Computed values

Cu2GaAlS4 (I-4) by WC => calculated band gap 1.39 eV
AlB2N3 (Imm2), (010)-plane biaxial strain: +1% by LAK => calculated band gap 4.23 eV